Computed values

At the HSE06 on r2SCAN+rVV10 geometries level, wurtzite AlN with In on 16.7% of the cation sites ((0001) film at 0% biaxial strain, one quasi-random Al40In8N48 cell, uniform polarization reversal through the layered hexagonal structure) (remark: not checked against measurements) shows a switching barrier of 503.7 meV per formula unit. At the RPBE//rev-vdW-DF2 level, the reaction Cu(acac)2* → Cu(acac)* + acac* on Al-terminated θ-CuAl2(001) precovered with 1.1 acac per nm² (1.83 nm² cell, acac: acetylacetonate) (remark: the barrier may be far too high, as the path may not begin at the reactant's lowest pose; the surface itself rearranges; the clean surface's value is doubtful; it binds differently on the clean surface) shows an energy of the transition state less that on the clean surface, both relative to the gas of 0.95 eV. At the HSE06 hybrid DFT level, monoclinic (P21/c) HfO2 with Y on 6.25% of the cation sites and F on 3.12% of the anion sites (stress-free, one quasi-random Hf30Y2O62F2 cell) (remark: not checked against measurements) shows a shortest edge of the pseudocubic cell of 5.153 Å, a middle edge of the pseudocubic cell of 5.184 Å and a longest edge of the pseudocubic cell of 5.326 Å. At the r2SCAN meta-GGA level, a Zr_Al center in ZrAl (No. 63) shows a relaxation volume (192-site supercell) of 8.2 Å³, a distance from the defect atom to the nearest Al atom of 2.79 Å and a displacement of the Zr defect atom from the center of its site of 0.17 Å. At the LAK ΔSCF on r2SCAN geometries level, an O atom (bonded to 3 Al at 1.76 to 1.84 Å; 5.3 Å into the amorphous Al2O3 from the electrode's outer plane) in a stack of amorphous Al2O3 between W(110) electrodes with 6.2 more O per nm² (remark: atoms' shifts narrowly missed their lab check; one small model of the interface; the stack has a lower, rebuilt form; the oxide's binding energies are probably too high) shows a core-level O 1s binding energy (from the Fermi level, calibrated to one measured line) of 532.42 eV. According to RPBE//r2SCAN+rVV10, the reaction Ru(chd)(CO)3 → Ru(chd)(CO)2* + CO (neutral ligand's displacement; chd = 1,3-cyclohexadiene) on hydroxylated (101) surface of α-cristobalite SiO2, 4.9 OH nm⁻², all single silanols (1.63 nm² cell) (remark: not checked against measurements) has an adsorption energy before reaction (negative if bound) of 0.17 eV, a reaction energy (from the separated reactants to the separated products) of 1.63 eV, a reaction energy (from the separated reactants to the separated products, at the best site found) of 1.53 eV, a reaction energy (from the separated reactants to the adsorbed products, before desorption) of 1.75 eV and a desorption energy of the gaseous product of -0.12 eV. At the a collision-limit estimate on ωB97M(2)//PBE0-D3(BJ) level, the gas-phase reaction TaCl4(SMe) → TaCl4 + SMe (remark: not checked against measurements) shows a log10 of an upper bound on the high-pressure rate constant in s⁻¹ (200 °C) of -11.0, a log10 of an upper bound on the high-pressure rate constant in s⁻¹ (300 °C) of -5.8 and a log10 of an upper bound on the high-pressure rate constant in s⁻¹ (400 °C) of -2.2. According to detailed balance with unit sticking on r2SCAN+rVV10//rev-vdW-DF2, SiO adsorbed on Si-terminated C54-TiSi2(111) (remark: the same calculation in rev-vdW-DF2 missed its lab check on binding energies) has a log10 of the desorption rate constant in s⁻¹ (200 °C) of -9.9, a log10 of the desorption rate constant in s⁻¹ (300 °C) of -5.3 and a log10 of the desorption rate constant in s⁻¹ (400 °C) of -2.0.